Within r2SCAN+SOC, Pb substituting for Zr (Pb_Zr) in AlB2-type ZrB2 (1-in-8 replacement) is found to have a DOS within ~0.4 eV of E_F of 0.141 states/eV per atom.
Within PBEsol+SOC, a (110)-oriented surface of VNbO4 [C2/m, #12] (film 3.7 angstroms in thickness) is found to have an electron work function of 4.7 eV.
The (110) surface of Fe7Ga3 [C2/m] (10.5 Å film) was studied in BEEF-vdW, where its electron work function equals 4.4 eV.
Within PBEsol+SOC, a slab model of the (100) surface of Rb2AuCuTe2 (≈8-Å-thick layer, indices in the ordered crystal's lattice basis) is found to have an ionization potential of 3.4 eV.